Calculated properties

1. α-CaF2, Mo substitutional on Ca (Mo_Ca): hybrid DFT (HSE06) (remark: this charge state isn't settled) Mo–F nearest-neighbour bond length for charge +1 2.09 angstrom, off-center displacement of Mo (charge state +1) 0.00 angstrom, Mo–F nearest-neighbour bond length for charge 0 2.17 angstrom, off-center displacement of Mo (charge state 0) 0.00 angstrom, Mo–F nearest-neighbour bond length for charge -1 2.08 angstrom, off-center displacement of Mo (charge state -1) 1.05 angstrom